Computed values

[mBEEF] Al₂PtIrMg₄ in P6̄m2, No. 187, external pressure of 2 GPa: reflectance at 589 nm = 52.74 %, refractive index at 589 nm = 3.179, extinction coefficient at 589 nm = 3.073, refractive index at 193 nm = 1.264, extinction coefficient at 193 nm = 1.794
[MACE-MPA-0 (machine-learned potential)] LaFe2Pb in P63/mmc: lowest optical phonon at the zone centre (negative if imaginary) = -63.44 cm⁻¹
[PET-MAD-S 1.6 (machine-learned potential)] InLaTeSe in Pm, No. 6: volume = 30 Å³ per atom
[MACE-MPA-0 (machine-learned potential)] CGe₈Si₃ in P3m1, No. 156 (remark: without LO-TO splitting): top optical phonon = 585 cm⁻¹